DFT results

With DFT (r2SCAN), we obtain for LaCrO5H [P21/c, no. 14] a r²SCAN energy gap without spin-orbit interaction of 2.78 eV.